TiMoN (R3m, #160) was studied in DFT (PBEsol), where its density of states within about 0.2 eV of the Fermi level equals 0.548 states/eV per atom, its mean Fermi velocity equals 3.753 10⁵ m/s, its shear modulus (Hill average) equals 61.06 GPa, its Young's modulus (Hill average) equals 169.1 GPa, its elastic constant C11 equals 403.9 GPa and its elastic constant C12 equals 131.1 GPa.